compound  space group  case  theory  remark  result
TiO2  P42/mnm  cleavage on the (001) plane, rutile-type structure, with a stepped cut in a cell of 4.60 × 9.19 Å  HSE06 on r2SCAN geometries  not checked against measurements; may depend on the slab's thickness  relaxed work of separation (both faces together, for the lowest structure found in r2SCAN) 2.74 J/m²
orthorhombic NiSi (nickel monosilicide)  Pnma  cleavage fracture on (100) planes, MnP-type cell with c > a > b, cleaved at a 0.73 Å layer spacing, leaving Si atoms topmost on each face  RPBE on rescaled r2SCAN geometries  not checked against measurements; may depend on the slab's thickness  relaxed work of separation (both faces together, in the 1×1 cell) 3.81 J/m²